Computed values

tetragonal Ga1 Pt2 Sb1 Ti2(101) surface [I-42d, #122], a half-occupied layer of Pt termination above TiSb, Pt and TiGa, from the bulk band edges by DFT-HSE06 -> IP 4.73 eV
orthorhombic As1 Ge1 Se1 [Pnna, #52], Br_{Se} defect by DFT-HSE06 (remark: further charges may be stable) -> (1+/1-) CTL above the VBM 1.63 eV, (1+/1-) CTL below the CBM 0.68 eV
Sm2Ti2O5S2 [I4/mmm], N on S's site, in the growth that favours it most by r²SCAN with HSE06 band edges (remark: further charges may be stable) -> defect formation energy ΔHD,q (q = 0, EF = EV) 3.39 eV, defect formation energy ΔHD,q (q = -1, EF = EV) 3.64 eV
tetragonal Cu2 Ge2 Sr1(001) surface [I4/mmm, #139], a half-occupied layer of Sr termination above Ge by DFT-r2SCAN -> displacement of surface strontium atoms away from the middle of the slab -0.23 angstrom
monoclinic Ga2 Ge2 O8 Sr1 [P2_1/c, #14], Mg_{Ga} defect, Wyckoff 4e, fractional coordinates (0.43, 0.08, 0.73), defect formation energy minimized over allowed chemical potentials by r²SCAN with HSE06 band edges -> formation energy with the Fermi level at midgap 1.43 eV
orthorhombic Mg2 O4 Pd1(010) surface [Cmmm, #65], O termination above 2 Mg, from the bulk band edges by DFT-r2SCAN -> conduction band minimum below the vacuum level 3.73 eV
monoclinic La1 O9 V3(001) surface [P2_1/m, #11], 2 O termination above VO, from the bulk band edges by DFT-r2SCAN -> conduction band minimum below the vacuum level 4.95 eV
trigonal Mg2 Sb2 Sr1 [P-3m1, #164], Al_{Mg} defect, at the allowed chemical potentials that minimize its formation energy by r²SCAN+rVV10 with HSE06 band edges -> defect formation energy ΔHD,q (q = +1, EF = EV) -0.49 eV, defect formation energy ΔHD,q (q = 0, EF = EV) 0.98 eV